DFT results

Zr6InSn (space group P-6m2) by r²SCAN => Sn 5s electron count per atom (filled states) 1.3, occupied Sn 5s band centre relative to EF -8.18 eV, Sn 5p electron count per atom (filled states) 3.0, occupied Sn 5p band centre relative to EF -3.01 eV
Cs2Sn3Sb2S10 (space group P21/c) by r2SCAN+rVV10 => single-crystal elastic constant C44 10.0 GPa, single-crystal elastic constant C55 12.5 GPa, single-crystal elastic constant C66 11.7 GPa, single-crystal elastic constant C15 4.7 GPa, single-crystal elastic constant C25 1.5 GPa, single-crystal elastic constant C35 1.0 GPa